Simulation summary

Compound & Symmetry & Case & Theory & Result \\
\hline
orthorhombic BiPd$_{4}$InSb$_{2}$ & Imm2 & - & PET-MAD-S 1.6 (machine-learned potential) & formation energy -0.42 eV atom⁻¹ \\
Mg2NiAg & P4/mmm & Zn substituting for Ag, 1 in 8 & r²SCAN+SOC & DOS near E$_{F}$ (about ±0.4 eV) 0.408 states/eV per atom \\